DFT results

monoclinic Nd1 S6 Tm3 (P21/m, no. 11) by r2SCAN meta-GGA → elastic constant C44 42.3 GPa, elastic constant C55 39.8 GPa, elastic constant C66 28.9 GPa, elastic constant C15 1.0 GPa, elastic constant C25 -1.0 GPa, elastic constant C35 -9.7 GPa
orthorhombic B3 Ni1 Ti1 (Cmcm, no. 63) by r2SCAN meta-GGA → elastic constant C11 440 GPa, elastic constant C12 124 GPa, elastic constant C13 123 GPa, elastic constant C22 625 GPa, elastic constant C23 109 GPa, elastic constant C33 587 GPa
antiperovskite Ca3PbO (Pm-3m, no. 221) by r2SCAN meta-GGA → elastic constant C11 117 GPa, elastic constant C12 28.3 GPa, elastic constant C44 54.7 GPa
triclinic Ag1 F6 Rh1 (P-1, no. 2) by r2SCAN meta-GGA → elastic constant C11 55.2 GPa, elastic constant C12 13.8 GPa, elastic constant C13 28.7 GPa, elastic constant C22 37.4 GPa, elastic constant C23 20.6 GPa, elastic constant C33 58.5 GPa
monoclinic Cr1 O5 P1 (Cc, no. 9) by r2SCAN+U → elastic constant C11 216 GPa, elastic constant C12 61.0 GPa, elastic constant C13 59.8 GPa, elastic constant C22 99.3 GPa, elastic constant C23 14.1 GPa, elastic constant C33 86.4 GPa
monoclinic Pd3 Pt4 Zr2 (C2/m, no. 12) by r2SCAN meta-GGA → elastic constant C46 1.0 GPa
triclinic C10H8MnN14 (P-1, no. 2) by r2SCAN+rVV10 → elastic constant C11 26.9 GPa, elastic constant C12 9.5 GPa, elastic constant C13 13.4 GPa, elastic constant C22 26.4 GPa, elastic constant C23 8.8 GPa, elastic constant C33 24.6 GPa
triclinic C22H26CdN8O6 (P-1, no. 2) by r2SCAN+rVV10 → elastic constant C45 -1.6 GPa, elastic constant C46 -2.7 GPa, elastic constant C56 -1.2 GPa
monoclinic Co1 Hf2 In1 (C2/m, no. 12) by r2SCAN meta-GGA → elastic constant C44 49.4 GPa, elastic constant C55 63.3 GPa, elastic constant C66 52.9 GPa, elastic constant C15 24.7 GPa, elastic constant C25 -8.5 GPa, elastic constant C35 0.5 GPa
orthorhombic B4 Ta1 W3 (Pmm2, no. 25) by r2SCAN meta-GGA → elastic constant C44 247 GPa, elastic constant C55 215 GPa, elastic constant C66 271 GPa
orthorhombic Bi1 Sb1 Ti6 (Amm2, no. 38) by r2SCAN meta-GGA → elastic constant C44 51.3 GPa, elastic constant C55 33.6 GPa, elastic constant C66 54.9 GPa
NiPd3Ge4 (Pm) by r2SCAN meta-GGA → elastic constant C11 207 GPa, elastic constant C12 126 GPa, elastic constant C13 102 GPa, elastic constant C22 166 GPa, elastic constant C23 118 GPa, elastic constant C33 193 GPa
HfTi2Ni4As4 (Pm) by r2SCAN meta-GGA → elastic constant C44 75.0 GPa, elastic constant C55 64.4 GPa, elastic constant C66 82.5 GPa, elastic constant C15 1.7 GPa, elastic constant C25 4.8 GPa, elastic constant C35 10.2 GPa
monoclinic Bi1 Gd1 O3 (Cm, no. 8) by r2SCAN meta-GGA → elastic constant C46 0.9 GPa
orthorhombic As2 Zr3 (Pnma, no. 62) by r2SCAN meta-GGA → elastic constant C44 84.9 GPa, elastic constant C55 70.0 GPa, elastic constant C66 83.6 GPa
monoclinic Bi2 O8 Pd3 (C2/m, no. 12) by r2SCAN meta-GGA → elastic constant C11 165 GPa, elastic constant C12 93.1 GPa, elastic constant C13 117 GPa, elastic constant C22 213 GPa, elastic constant C23 102 GPa, elastic constant C33 229 GPa